thoreaulite (SnTa2O6) by r²SCAN+rVV10 => ΔH_f -2.79 eV atom⁻¹